{"compound": "fully strained Al0.25Ga0.75N on (0001) GaN", "system": "N vacancy (charge -1; 6.2 Å into the GaN from the interface at the N face (000-1) of GaN; nearest its centre are Ga at 1.8 Å, Ga at 1.8 Å and Ga at 1.8 Å) in a stack", "method": "PBEsol on HSE06 geometries", "remark": "atoms' shifts narrowly missed their lab check; one small model of the interface; the alloy is an ordered stand-in", "defect-induced ΔEB(Ga 2p) (initial state, averaged over 3 atoms 1.8 Å from the defect center, lower of 2 distinct values there) [eV]": -0.28, "defect-induced initial-state Ga 2p binding-energy shift for one atom 1.8 Å from the defect center (higher-valued of 2 site types at that distance) [eV]": -0.24, "initial-state contribution to the defect-induced N 1s binding-energy shift ΔEB, averaged over 3 atoms at a distance of 3.0 Å from the defect center [eV]": -0.19, "initial-state contribution to the defect-induced N 1s binding-energy shift ΔEB, averaged over 2 atoms at a distance of 3.1 Å from the defect center [eV]": -0.24, "change in initial-state Ga 2p binding energy caused by the defect at one atom 3.2 Å from its centre [eV]": -0.37, "initial-state contribution to the defect-induced N 1s binding-energy shift ΔEB, averaged over 2 atoms at a distance of 3.2 Å from the defect center [eV]": -0.42}